| Compound | Space group | Case | Theory | Remark | Result | experimental value |
|---|---|---|---|---|---|---|
| AgZnTe2 (silver zinc telluride) | - | thin film exposing the (110) face, about 9 Å thick, with S for the outermost Te | r²SCAN | doubtful: the cells may differ in a second way, such as a distortion that only some of them made, so their differences needn't come from the stated change | work function 5.5 eV | - |
| Ba-Pd-Cu compound Ba3Pd3Cu | C2/m | - | MACE-MPA-0 (machine-learned potential) | - | shear modulus (Hill average) 14.22 GPa; Young's modulus (Hill average) 36.84 GPa; Poisson's ratio (Hill average) 0.295; longitudinal speed of sound in a polycrystal 2.761 km/s; transverse speed of sound in a polycrystal 1.489 km/s; elastic Debye temperature 160.4 K | - |
| KLaTi2O6 (potassium lanthanum titanium oxide) | Imm2 | Ba-on-La substitution (Ba_La), 1 in 4 | r²SCAN | doubtful: the moment doesn't fit the electron count, so bands are partly filled on this k-mesh | net spin moment of the cell 0.725 μB; largest spin moment on one atom 0.044 μB | - |
| ordered Hf0.5Ti0.5Pd2Al | P-6m2 | Ge-on-Al substitution (Ge_Al), 1 in 8 | r²SCAN | - | substitution energy 0.5 eV | - |
| TiMnSb (titanium manganese antimonide) | P4/nmm | (100) slab, 4.1 Å film | BLYP | - | density of states within about 0.2 eV of the Fermi level 1.099 states/eV per atom | - |
| β-YF3-type ytterbium fluoride | - | (010) slab, 13.5 Å film | GGA-PBEsol | 4f levels left out | ionization potential 9.2 eV | - |
| PtAg2 | P2/m | - | r²SCAN | - | density of states within about 0.4 eV of the Fermi level 0.371 states/eV per atom | - |
| In2Al2N3P | Pm | neutral In-on-Al antisite defect (In_Al) (site 2 of 4), 32-atom cell | r²SCAN | - | mean outward shift of the defect site's first shell of neighbours 0.199 Å; largest shift of a host atom 0.215 Å | - |
| ordered In0.6Al0.4N | Imm2 | neutral In monovacancy (V_In) (site 2 of 2), 30-atom cell | HSE | - | calculated widest gap near the Fermi level 1.130 eV; calculated gap between filled and empty levels 1.130 eV; net spin moment of the cell 3 μB; largest spin moment on one atom 0.731 μB | In0.6Al0.4N (alloy, P63mc): optical gap = 2.3 eV (film, 298 K, apparent gap, high residual carrier concentration, optical transmittance) |
| LaPd4In2 | I4/mmm | (101) surface, 8.7 Å film | r²SCAN | - | surface energy 1.1 J/m2 | - |
| La3GaO (lanthanum gallium oxide) | P4/mmm | - | r2SCAN+SOC | - | density of states within about 0.4 eV of the Fermi level 0.850 states/eV per atom | - |
| Bi2Pd | Pa-3 | neutral Pd-on-Bi antisite, 24-atom cell, Bi-rich | MACE-MPA-0 (machine-learned potential) | - | formation energy 1.5 eV | - |
| Au4Ag | C2/m | In substituting for Au, 1 in 24 | r2SCAN+D3(BJ) | - | density of states within about 0.4 eV of the Fermi level 0.263 states/eV per atom | - |
| GaAlAs2 | P-3m1 | - | GGA-PBEsol | - | calculated band gap 0.0 eV | - |
| SrRu2O6 (strontium ruthenium oxide) | P-31m | Ni-on-Ru substitution (Ni_Ru), 1 in 6 | HSE | - | calculated gap between filled and empty levels 0.000 eV | - |
| Sn3Se3S | - | neutral Sn-on-Se antisite defect (Sn_Se) (2-fold site) in a sheet, 28-atom cell | N12-SX | - | calculated widest gap near the Fermi level 0.627 eV; calculated gap between filled and empty levels 0.627 eV | - |
| Zn2HgO3 (zinc mercury oxide) | C2/m | - | r²SCAN | - | calculated band gap 0.9 eV | - |
| La-Ag-Sn compound LaAg2Sn2 | I4/mmm | (100) slab, 9.0 Å film | GGA-PBEsol | - | calculated band gap 0.0 eV | - |
| PbZrO3 | P21/c | N substituting for O (next to 3 Zr), 1 in 24 | PBE0-1/3 | doubtful | calculated widest gap near the Fermi level 3.714 eV | - |
| Rh-Al compound RhAl8 | I4/mmm | (110) slab, 11.9 Å film | r²SCAN | - | mean distance to the nearest neighbour 2.710 Å; distance between the film's outermost nuclei 10.12 Å; shortest distance between two atoms 2.683 Å | - |
| Ni2ZrGe2 | P4/nmm | (100) surface, 7.6 Å film | DFT-LDA | - | density of states within about 0.2 eV of the Fermi level 0.743 states/eV per atom | - |
| Sc-Ir-Pd-Zn compound Sc4Ir2PdZn | R-3m | Ga-on-Zn substitution (Ga_Zn), 1 in 4 | PET-OMAD-S (machine-learned potential) | - | substitution energy -0.2 eV | - |
| alpha-calcium fluoride | - | - | r²SCAN | - | onset of strong absorption (10 per μm) 9.045 eV; reflectance at 589 nm 3.720 %; refractive index at 589 nm 1.478; extinction coefficient at 589 nm 0.000; refractive index at 193 nm 1.584; extinction coefficient at 193 nm 0.000 | refractive index = 1.44 (fluorite, at 589 nm, colorless) |
| V-Pd compound VPd11 | Cmmm | (010) slab, 5.8 Å film | GGA-PBEsol | - | surface energy 1.9 J/m2 | - |
| dicalcium cuprate (Ca2CuO3) | Immm | Te-on-Cu substitution (Te_Cu), 1 in 5 | PET-OMat-S (machine-learned potential) | - | substitution energy 1.3 eV | - |
| Ti-Nb compound Ti4Nb3 | I4/mmm | (110) slab, 4.6 Å film | GGA-PBEsol | - | surface energy 2.0 J/m2 | - |
| Sc2GeTe | P63/mmc | - | GGA-PBEsol | - | density of states within about 0.4 eV of the Fermi level 0.297 states/eV per atom | - |
| Nb3VTe8 (niobium vanadium telluride) | R-3m | 2D sheet, 1 layer | HSE06+D3(BJ) | not the ground state; doubtful | work function 4.9 eV | - |
| NaLiSeO4 | I-4 | (100) slab, 10.5 Å film | SevenNet-0 (machine-learned potential) | - | surface energy 0.3 J/m2 | - |
| CsRbTlSb (cesium rubidium thallium antimonide) | Imm2 | - | GGA-PBEsol | - | lattice constant a 4.613 Å; lattice constant b 6.210 Å; lattice constant c 11.62 Å; density 5.431 g/cm³; mean distance to the nearest neighbour 3.377 Å; shortest distance between two atoms 2.973 Å | - |
| Sn5Te7 (tin telluride) | P-3m1 | Br-on-Te substitution (Br_Te) (site 1 of 4), 1 in 21 | r2SCAN+rVV10 | - | lattice constant a 4.280 Å; lattice constant c 24.14 Å; mean distance from the doped site to its 6 nearest neighbours 3.241 Å; change in volume per atom 0.561 % | - |
| Pb2CdS3 (lead cadmium sulfide) | Immm | neutral Pb monovacancy (V_Pb), 30-atom cell, from the pure elements | PET-OMAD-S (machine-learned potential) | - | formation energy 1.8 eV | - |